Within r2SCAN+rVV10, tetrakis(dimethylamido)hafnium adsorbed on a full inhibitor layer of 1,2,4-triazole (bound by triazole + OH* → C2H2N3* + H2O; 4.2 per nm²), less one molecule per cell, on amorphous HfO$_{2}$ surface bearing 6.7 OH groups per nm² (1.19 nm² supercell) (remark: one patch of a glass that a learned potential made) is found to have a minimum interatomic distance between Hf of the adsorbed molecule and N of the inhibitor layer of 2.44 Å, a vertical position of the precursor's Hf atom relative to the topmost non-hydrogen atom of the unperturbed layer, positive above of 1.7 Å and a Bader net charge of the adsorbate of 0.00 e.